Computed values

GGA-PBEsol gives MgSnPbTe3 in Imm2 an arithmetic mean of the Voigt and Reuss shear moduli of 25.37 GPa, a VRH Young's modulus of 64.41 GPa, a polycrystalline Poisson's ratio ν (Hill average) of 0.269, a polycrystalline P-wave velocity of 3.465 km/s, an isotropic aggregate VS of 1.947 km/s and a θD^el of 206.9 K.
GGA-PBEsol gives Na2HfF6 (sodium hexafluorohafnate) in P-31m an arithmetic mean of the Voigt and Reuss shear moduli of 23.11 GPa, a VRH Young's modulus of 58.79 GPa, a C11 of 65.19 GPa, a C12 of 24.94 GPa and a C13 of 34.83 GPa.
GGA-PBEsol gives Ga7P2Sb5 in R3m an arithmetic mean of the Voigt and Reuss shear moduli of 34.67 GPa, a VRH Young's modulus of 86.61 GPa, a C11 of 108.2 GPa, a C12 of 33.57 GPa, a C13 of 28.51 GPa and a C33 of 120.4 GPa.
PET-OMat-S (machine-learned potential) predicts that PbHg3Se2Te2 in Cm has an arithmetic mean of the Voigt and Reuss shear moduli of 9.50 GPa, a VRH Young's modulus of 25.40 GPa, a polycrystalline Poisson's ratio ν (Hill average) of 0.337, a polycrystalline P-wave velocity of 2.282 km/s, an isotropic aggregate VS of 1.131 km/s and a θD^el of 116.5 K.
HSE predicts that MgTlO6Br in P312 has an arithmetic mean of the Voigt and Reuss shear moduli of 49.01 GPa, a VRH Young's modulus of 131.3 GPa, a C11 of 252.9 GPa, a C12 of 112.5 GPa, a C13 of 78.26 GPa and a C33 of 200.3 GPa.
SevenNet-0 (machine-learned potential) predicts that CsCaCO3F in P-6m2 has an arithmetic mean of the Voigt and Reuss shear moduli of 17.45 GPa, a VRH Young's modulus of 46.53 GPa, a C11 of 68.04 GPa, a C12 of 32.70 GPa, a C13 of 35.81 GPa and a C33 of 75.03 GPa.
MACE-MPA-0+D3(BJ) (machine-learned potential) predicts that HfSn2S6 in R-3 has an arithmetic mean of the Voigt and Reuss shear moduli of 24.20 GPa, a VRH Young's modulus of 61.55 GPa, a C11 of 131.7 GPa, a C12 of 46.69 GPa, a C13 of 20.75 GPa and a C33 of 41.16 GPa.
SevenNet-l3i5 (machine-learned potential) gives LaLiOSe in P4/nmm an arithmetic mean of the Voigt and Reuss shear moduli of 29.56 GPa, a VRH Young's modulus of 75.37 GPa, a C11 of 122.3 GPa, a C12 of 39.58 GPa, a C13 of 33.32 GPa and a C33 of 67.64 GPa.